Simulation summary

When La2SnTe (R-3m) is calculated with r2SCAN+rVV10, the mean Bader atomic volume of lanthanum is 25.2 Å^3, the mean Bader atomic volume of tin is 45.0 Å^3 and the mean Bader atomic volume of tellurium is 44.7 Å^3.